First-principles data

formula	space group	method	volume per atom [Å3/atom]
AuInS2	I-42d	HSE06 hybrid DFT	24.2